DFT results

Within HSE, Nb-site W (W_Nb) in ferroelectric LiNbO₃ (remark: this charge state isn't settled) is found to have a distance from the W atom to its nearest neighbour, O (charge +1) of 1.81 Å, a displacement of the W atom from the lattice site (charge +1) of 0.04 Å, a distance from the W atom to its nearest neighbour, O (charge 0) of 1.80 Å, a displacement of the W atom from the lattice site (charge 0) of 0.10 Å, a distance from the W atom to its nearest neighbour, O (charge -1) of 1.93 Å and a displacement of the W atom from the lattice site (charge -1) of 0.13 Å.
Within r²SCAN, Ti-site W (W_Ti) in anatase (TiO₂) (remark: this charge state isn't settled) is found to have a distance from the W atom to its nearest neighbour, O (charge +1) of 1.92 Å and a displacement of the W atom from the lattice site (charge +1) of 0.01 Å.
W in an interstitial position (Wᵢ) in hexagonal La₂O₃ in P3̄m1, trigonal was studied in DD-RSH-CAM, where its distance from the W atom to its nearest neighbour, O (charge +6) equals 1.91 Å, its distance from the W atom to its nearest neighbour, O (charge +4) equals 2.07 Å, its distance from the W atom to its nearest neighbour, O (charge +2) equals 2.20 Å, its distance from the W atom to its nearest neighbour, O (charge +1) equals 2.23 Å and its distance from the W atom to its nearest neighbour, O (charge 0) equals 2.26 Å.
Interstitial W in rhombohedral YOF in R-3m was studied in DD-RSH-CAM (remark: this charge state isn't settled), where its distance from the W atom to its nearest neighbour, O (charge +6) equals 1.89 Å, its distance from the W atom to its nearest neighbour, O (charge +5) equals 1.88 Å, its distance from the W atom to its nearest neighbour, O (charge +4) equals 2.03 Å, its distance from the W atom to its nearest neighbour, O (charge +3) equals 2.17 Å, its distance from the W atom to its nearest neighbour, O (charge +2) equals 2.22 Å and its distance from the W atom to its nearest neighbour, O (charge +1) equals 2.22 Å.